Calculated properties

Q: What does r2SCAN + a Boltzmann size-effect model give for YRu₂Si₂ (I4/mmm) (monocrystalline with (100) top facet, current flow in the plane of that facet and normal to [010], zero surface specularity) (remark: not checked against measurements; its bulk resistivity comes from a calculation that missed its lab check)?
A: The thin-film resistivity at 295 K (5 nm thick) is 18.6 μΩ cm, the thin-film resistivity at 295 K (10 nm thick) is 14.9 μΩ cm and the thin-film resistivity at 295 K (20 nm thick) is 12.9 μΩ cm.

Q: What does r2SCAN + a Boltzmann size-effect model give for LuSi (Cmcm) (monocrystalline with (111) top facet, current flow in the plane of that facet and normal to [1-10], zero surface specularity) (remark: not checked against measurements; its bulk resistivity comes from a calculation that missed its lab check)?
A: The thin-film resistivity at 295 K (5 nm thick) is 59.1 μΩ cm, the thin-film resistivity at 295 K (10 nm thick) is 45.1 μΩ cm and the thin-film resistivity at 295 K (20 nm thick) is 37.3 μΩ cm.

Task: estimate the r2SCAN + a Boltzmann size-effect model result for Ca₂MgPt₂ (Immm) (single-crystalline, (011) top surface, I ∥ [100], specularity parameter p = 0 at all surfaces) (remark: not checked against measurements; its bulk resistivity comes from a calculation that missed its lab check).
Answer: thin-film resistivity at 295 K (5 nm thick) 19.9 μΩ cm, thin-film resistivity at 295 K (10 nm thick) 14.1 μΩ cm and thin-film resistivity at 295 K (20 nm thick) 11.0 μΩ cm

Task: estimate the r2SCAN + a Boltzmann size-effect model result for B2 ScAl (single-crystalline, (111) top surface, I ∥ [10-1], specularity parameter p = 0 at all surfaces) (remark: not checked against measurements; its bulk resistivity comes from a calculation that missed its lab check).
Answer: thin-film resistivity at 295 K (5 nm thick) 31.1 μΩ cm, thin-film resistivity at 295 K (10 nm thick) 23.2 μΩ cm and thin-film resistivity at 295 K (20 nm thick) 18.8 μΩ cm

Q: What does r2SCAN + a Boltzmann size-effect model give for Al2NiSc (Cmcm) ((100) top surface, current in that plane and perpendicular to [001], single crystal with fully diffuse surfaces) (remark: not checked against measurements; its bulk resistivity comes from a calculation that missed its lab check)?
A: The thin-film resistivity at 295 K (5 nm thick) is 33.1 μΩ cm, the thin-film resistivity at 295 K (10 nm thick) is 27.4 μΩ cm and the thin-film resistivity at 295 K (20 nm thick) is 24.2 μΩ cm.

Q: What does r2SCAN + a Boltzmann size-effect model give for TiPt8 (I4/mmm) ((111) top surface, current in that plane and perpendicular to [10-1], single crystal with fully diffuse surfaces) (remark: not checked against measurements; its bulk resistivity comes from a calculation that missed its lab check)?
A: The thin-film resistivity at 295 K (5 nm thick) is 21.8 μΩ cm, the thin-film resistivity at 295 K (10 nm thick) is 17.2 μΩ cm and the thin-film resistivity at 295 K (20 nm thick) is 14.8 μΩ cm.

Q: What does r2SCAN + a Boltzmann size-effect model give for half-Heusler MgPtSb (monocrystalline with (001) top facet, current flow in the plane of that facet and normal to [110], zero surface specularity) (remark: not checked against measurements; its bulk resistivity comes from a calculation that missed its lab check)?
A: The thin-film resistivity at 295 K (5 nm thick) is 23.2 μΩ cm, the thin-film resistivity at 295 K (10 nm thick) is 17.6 μΩ cm and the thin-film resistivity at 295 K (20 nm thick) is 14.5 μΩ cm.

Q: What does r2SCAN + a Boltzmann size-effect model give for Li₂PdIn (F-43m) (single-crystalline, (111) top surface, I ∥ [10-1], specularity parameter p = 0 at all surfaces) (remark: not checked against measurements; its bulk resistivity comes from a calculation that missed its lab check)?
A: The thin-film resistivity at 295 K (5 nm thick) is 17.2 μΩ cm, the thin-film resistivity at 295 K (10 nm thick) is 12.7 μΩ cm and the thin-film resistivity at 295 K (20 nm thick) is 10.4 μΩ cm.

Q: What does r2SCAN + a Boltzmann size-effect model give for ScCu₂ (I4/mmm) (single-crystalline, (100) top surface, I ∥ [010], specularity parameter p = 0 at all surfaces) (remark: not checked against measurements; its bulk resistivity comes from a calculation that missed its lab check)?
A: The thin-film resistivity at 295 K (5 nm thick) is 20.4 μΩ cm, the thin-film resistivity at 295 K (10 nm thick) is 16.1 μΩ cm and the thin-film resistivity at 295 K (20 nm thick) is 13.9 μΩ cm.

Q: What does r2SCAN+SOC + a Boltzmann size-effect model give for B19 MoIr (Pmma) (Fuchs–Sondheimer p = 0, no grain-boundary scattering, averaged over orientations) (remark: not checked against measurements; its bulk resistivity comes from a calculation that missed its lab check; the phonons aren't converged)?
A: The thin-film resistivity at 295 K (5 nm thick) is 21.2 μΩ cm, the thin-film resistivity at 295 K (10 nm thick) is 17.3 μΩ cm, the thin-film resistivity at 295 K (20 nm thick) is 15.3 μΩ cm and the thin-film resistivity at 295 K (50 nm thick) is 14.1 μΩ cm.

Task: estimate the r2SCAN + a Boltzmann size-effect model result for LiPt (P-6m2) (single-crystalline, (0001) top surface, I ∥ [11-20], specularity parameter p = 0 at all surfaces) (remark: not checked against measurements; its bulk resistivity comes from a calculation that missed its lab check).
Answer: thin-film resistivity at 295 K (5 nm thick) 4.35 μΩ cm, thin-film resistivity at 295 K (10 nm thick) 3.95 μΩ cm and thin-film resistivity at 295 K (20 nm thick) 3.71 μΩ cm

Task: estimate the RPBE + a Boltzmann size-effect model result for MnP-type NiSi (Pnma) (averaged over orientations, single crystal with fully diffuse surfaces) (remark: not checked against measurements; its bulk resistivity comes from a calculation that missed its lab check).
Answer: thin-film resistivity at 295 K (5 nm thick) 22.5 μΩ cm, thin-film resistivity at 295 K (10 nm thick) 16.5 μΩ cm, thin-film resistivity at 295 K (20 nm thick) 13.3 μΩ cm and thin-film resistivity at 295 K (50 nm thick) 11.4 μΩ cm

Q: What does r2SCAN + a Boltzmann size-effect model give for Heusler Cu2ZrAl (Fm-3m) ((111) top surface, current along [10-1], single crystal with fully diffuse surfaces) (remark: not checked against measurements; its bulk resistivity comes from a calculation that missed its lab check)?
A: The thin-film resistivity at 295 K (5 nm thick) is 31.5 μΩ cm, the thin-film resistivity at 295 K (10 nm thick) is 23.8 μΩ cm and the thin-film resistivity at 295 K (20 nm thick) is 20.0 μΩ cm.

Q: What does r2SCAN + a Boltzmann size-effect model give for Mg2Cu (Fddd) ((111) top surface, current in that plane and perpendicular to [1-10], single crystal with fully diffuse surfaces, with a the shortest axis and c the longest) (remark: not checked against measurements; its bulk resistivity comes from a calculation that missed its lab check)?
A: The thin-film resistivity at 295 K (5 nm thick) is 22.5 μΩ cm, the thin-film resistivity at 295 K (10 nm thick) is 15.6 μΩ cm and the thin-film resistivity at 295 K (20 nm thick) is 11.6 μΩ cm.

Q: What does r2SCAN + a Boltzmann size-effect model give for Ta2Be (I4/mcm) ((110) top surface, current in that plane and perpendicular to [001], single crystal with fully diffuse surfaces) (remark: not checked against measurements; its bulk resistivity comes from a calculation that missed its lab check)?
A: The thin-film resistivity at 295 K (5 nm thick) is 52.5 μΩ cm, the thin-film resistivity at 295 K (10 nm thick) is 44.0 μΩ cm and the thin-film resistivity at 295 K (20 nm thick) is 39.8 μΩ cm.

Q: What does PBEsol + a Boltzmann size-effect model give for β-PdZn (P4/mmm) (Fuchs–Sondheimer p = 0, no grain-boundary scattering, averaged over orientations) (remark: not checked against measurements; its bulk resistivity comes from a calculation that missed its lab check)?
A: The thin-film resistivity at 295 K (5 nm thick) is 15.0 μΩ cm, the thin-film resistivity at 295 K (10 nm thick) is 9.82 μΩ cm, the thin-film resistivity at 295 K (20 nm thick) is 6.95 μΩ cm and the thin-film resistivity at 295 K (50 nm thick) is 5.07 μΩ cm.

Q: What does r2SCAN + a Boltzmann size-effect model give for Ru2Al3 (I4/mmm) (averaged over orientations, single crystal with fully diffuse surfaces) (remark: not checked against measurements; its bulk resistivity comes from a calculation that missed its lab check)?
A: The thin-film resistivity at 295 K (5 nm thick) is 31.1 μΩ cm, the thin-film resistivity at 295 K (10 nm thick) is 21.9 μΩ cm, the thin-film resistivity at 295 K (20 nm thick) is 16.7 μΩ cm and the thin-film resistivity at 295 K (50 nm thick) is 13.4 μΩ cm.

Q: What does RPBE + a Boltzmann size-effect model give for Ta₃Be₂ (P4/mbm) (Fuchs–Sondheimer p = 0, no grain-boundary scattering, averaged over orientations) (remark: not checked against measurements; its bulk resistivity comes from a calculation that missed its lab check; the phonons aren't converged)?
A: The thin-film resistivity at 295 K (5 nm thick) is 44.4 μΩ cm, the thin-film resistivity at 295 K (10 nm thick) is 39.1 μΩ cm, the thin-film resistivity at 295 K (20 nm thick) is 36.6 μΩ cm and the thin-film resistivity at 295 K (50 nm thick) is 35.1 μΩ cm.

Task: estimate the PBEsol + a Boltzmann size-effect model result for Ag₂ScAl (Fm-3m) (Fuchs–Sondheimer p = 0, no grain-boundary scattering, averaged over orientations) (remark: not checked against measurements; its bulk resistivity comes from a calculation that missed its lab check).
Answer: thin-film resistivity at 295 K (5 nm thick) 31.7 μΩ cm, thin-film resistivity at 295 K (10 nm thick) 24.7 μΩ cm, thin-film resistivity at 295 K (20 nm thick) 21.0 μΩ cm and thin-film resistivity at 295 K (50 nm thick) 19.0 μΩ cm

Task: estimate the r2SCAN + a Boltzmann size-effect model result for V₂AlC MAX phase (P6₃/mmc) (single-crystalline, (10-11) top surface, I ∥ [-12-10], specularity parameter p = 0 at all surfaces) (remark: not checked against measurements; its bulk resistivity comes from a calculation that missed its lab check).
Answer: thin-film resistivity at 295 K (5 nm thick) 22.5 μΩ cm, thin-film resistivity at 295 K (10 nm thick) 18.4 μΩ cm and thin-film resistivity at 295 K (20 nm thick) 16.1 μΩ cm

Q: What does r2SCAN + a Boltzmann size-effect model give for B2 AuZn (Pm-3m) ((111) top surface, current along [10-1], single crystal with fully diffuse surfaces) (remark: not checked against measurements; its bulk resistivity comes from a calculation that missed its lab check; the phonons aren't converged; the lattice has imaginary phonons at 295 K in one or more functionals)?
A: The thin-film resistivity at 295 K (5 nm thick) is 19.3 μΩ cm, the thin-film resistivity at 295 K (10 nm thick) is 14.8 μΩ cm and the thin-film resistivity at 295 K (20 nm thick) is 12.5 μΩ cm.

Task: estimate the PBEsol + a Boltzmann size-effect model result for A15 Mo₃Al (Fuchs–Sondheimer p = 0, no grain-boundary scattering, averaged over orientations) (remark: not checked against measurements; its bulk resistivity comes from a calculation that missed its lab check).
Answer: thin-film resistivity at 295 K (5 nm thick) 33.0 μΩ cm, thin-film resistivity at 295 K (10 nm thick) 25.9 μΩ cm, thin-film resistivity at 295 K (20 nm thick) 22.2 μΩ cm and thin-film resistivity at 295 K (50 nm thick) 20.2 μΩ cm

Task: estimate the RPBE + a Boltzmann size-effect model result for CaNi₂P₂ (I4/mmm) (Fuchs–Sondheimer p = 0, no grain-boundary scattering, averaged over orientations) (remark: not checked against measurements; its bulk resistivity comes from a calculation that missed its lab check).
Answer: thin-film resistivity at 295 K (5 nm thick) 29.3 μΩ cm, thin-film resistivity at 295 K (10 nm thick) 22.9 μΩ cm, thin-film resistivity at 295 K (20 nm thick) 19.4 μΩ cm and thin-film resistivity at 295 K (50 nm thick) 17.4 μΩ cm

Task: estimate the r2SCAN + a Boltzmann size-effect model result for rutile-type IrO₂ (single-crystalline, (100) top surface, I ∥ [001], specularity parameter p = 0 at all surfaces) (remark: not checked against measurements; its bulk resistivity comes from a calculation that missed its lab check).
Answer: thin-film resistivity at 295 K (5 nm thick) 30.9 μΩ cm, thin-film resistivity at 295 K (10 nm thick) 21.8 μΩ cm and thin-film resistivity at 295 K (20 nm thick) 16.9 μΩ cm

Task: estimate the PBEsol + a Boltzmann size-effect model result for hcp Re (monocrystalline with (11-20) top facet, current flow in the plane of that facet and normal to [0001], zero surface specularity) (remark: the lattice has imaginary phonons at 295 K in one or more functionals).
Answer: thin-film resistivity at 295 K (5 nm thick) 20.7 μΩ cm, thin-film resistivity at 295 K (10 nm thick) 17.3 μΩ cm and thin-film resistivity at 295 K (20 nm thick) 15.6 μΩ cm

Q: What does r2SCAN + a Boltzmann size-effect model give for CaNi2Si (P63/mmc) ((0001) top surface, current in that plane and perpendicular to [11-20], single crystal with fully diffuse surfaces) (remark: not checked against measurements; its bulk resistivity comes from a calculation that missed its lab check)?
A: The thin-film resistivity at 295 K (5 nm thick) is 11.6 μΩ cm, the thin-film resistivity at 295 K (10 nm thick) is 10.2 μΩ cm and the thin-film resistivity at 295 K (20 nm thick) is 9.29 μΩ cm.

Task: estimate the r2SCAN + a Boltzmann size-effect model result for Mo (Im-3m) (monocrystalline with (110) top facet, current flow in the plane of that facet and normal to [1-11], zero surface specularity).
Answer: thin-film resistivity at 295 K (5 nm thick) 10.2 μΩ cm, thin-film resistivity at 295 K (10 nm thick) 8.07 μΩ cm and thin-film resistivity at 295 K (20 nm thick) 6.75 μΩ cm

Q: What does r2SCAN + a Boltzmann size-effect model give for epsilon-Cu₃Sn (Pmmn) ((100) surface on top, [001] current flow, single-crystal, purely diffuse surfaces, a the shorter of the a and b axes) (remark: not checked against measurements; its bulk resistivity comes from a calculation that missed its lab check)?
A: The thin-film resistivity at 295 K (5 nm thick) is 13.1 μΩ cm, the thin-film resistivity at 295 K (10 nm thick) is 10.4 μΩ cm and the thin-film resistivity at 295 K (20 nm thick) is 8.84 μΩ cm.

Task: estimate the r2SCAN + a Boltzmann size-effect model result for ZrSi2-type HfSi₂ (monocrystalline with (100) top facet, current flow in the plane of that facet and normal to [001], zero surface specularity) (remark: not checked against measurements; its bulk resistivity comes from a calculation that missed its lab check).
Answer: thin-film resistivity at 295 K (5 nm thick) 75.6 μΩ cm, thin-film resistivity at 295 K (10 nm thick) 56.8 μΩ cm and thin-film resistivity at 295 K (20 nm thick) 46.4 μΩ cm

Q: What does r2SCAN + a Boltzmann size-effect model give for Ta₂Si (I4/mcm) (single-crystalline, (100) top surface, I ∥ [001], specularity parameter p = 0 at all surfaces) (remark: not checked against measurements; its bulk resistivity comes from a calculation that missed its lab check)?
A: The thin-film resistivity at 295 K (5 nm thick) is 37.7 μΩ cm, the thin-film resistivity at 295 K (10 nm thick) is 32.9 μΩ cm and the thin-film resistivity at 295 K (20 nm thick) is 30.3 μΩ cm.

Q: What does r2SCAN + a Boltzmann size-effect model give for Heusler ScCu2In (Fm-3m) ((001) top surface, current along [110], single crystal with fully diffuse surfaces) (remark: not checked against measurements; its bulk resistivity comes from a calculation that missed its lab check)?
A: The thin-film resistivity at 295 K (5 nm thick) is 24.0 μΩ cm, the thin-film resistivity at 295 K (10 nm thick) is 19.2 μΩ cm and the thin-film resistivity at 295 K (20 nm thick) is 16.6 μΩ cm.

Q: What does r2SCAN + a Boltzmann size-effect model give for LiRhAl2 (Fm-3m) ((111) top surface, current in that plane and perpendicular to [10-1], single crystal with fully diffuse surfaces) (remark: not checked against measurements; its bulk resistivity comes from a calculation that missed its lab check)?
A: The thin-film resistivity at 295 K (5 nm thick) is 17.0 μΩ cm, the thin-film resistivity at 295 K (10 nm thick) is 12.7 μΩ cm and the thin-film resistivity at 295 K (20 nm thick) is 10.5 μΩ cm.